DFT results

With DFT (PBEsol), we obtain for the (11-20) surface of ilmenite-type LiNbO3 (R-3) (10.4 Å film) a surface energy σ of 0.99 J m-2.

With DFT (PBEsol), we obtain for Al at the Si position (AlSi) (site 1 of 8) in NbTaSi4 (P2) (doped with 8.33% aluminum) an electronic DOS in a window of about ±0.4 eV centered on the Fermi energy of 0.293 states/eV per atom.

Calculations on FeSe (P4/nmm) with DFT (PBE) (remark: doubtful) yield an electronic DOS in a window of about ±0.2 eV centered on the Fermi energy of 0.755 states/eV per atom and an average Fermi velocity of 2.499 10⁵ m/s.

Calculations on InSc3N4(010) surface (C2/m) (8.0 Å thin film) with DFT (PBE) yield a theoretical band gap of 0.46 eV.

With EAM (force field), we obtain for the (311) face of gold (Au) (8.6 Å thin film) a surface energy σ of 1.51 J m-2. Measurements on Au (Fm-3m) find a mean surface energy of 1.4 J/m² (solid-vapor).

With optB88-vdW, we obtain for CuAu-type BiNa a theoretical band gap of 0.00 eV. Experiment gives it a band gap of 0 eV (L1_0, a metal, no gap).

Calculations on neutral Si on the Ge site (SiGe) (site 6 of 6) in Ge3Si (P3m1) (simulation box of 32 atoms) with DFT (PBEsol) yield an average outward breathing displacement of the defect's nearest neighbours of -0.035 Å and a greatest distance moved by any host atom of 0.043 Å.

With DFT-LDA, we obtain for hexagonal diamond silicon(11-20) surface (P63/mmc) (3.8 Å layer with hydrogen surface passivation) an EA of 2.86 eV.

With DFT (PBE), we obtain for rutile GeO2 (P42/mnm) (under -2% of biaxial strain in the (001) plane) a unit-cell parameter a of 4.396 Å and a c-axis lattice parameter of 2.947 Å. Measurements on unstrained GeO2 (rutile, P42/mnm) find a = 4.39, c = 2.86 Å.

With DFT (PBE), we obtain for Pb3Se2Te(110) surface (I4/mmm) (12.5 Å thin film) (remark: doubtful: it includes the strain energy of another functional's geometry) a surface energy σ of 0.07 J m-2.

With DFT-LDA, we obtain for a neutral Ba vacancy in cubic BaTiO3 (Pm-3m) (40-atom cell, from the pure elements) a defect formation enthalpy ΔHf of 9.51 eV.

Calculations on Ga2InP3(010) surface (Imm2) (17.7 Å thin film) with HSE06@PBE yield an EA of 4.19 eV.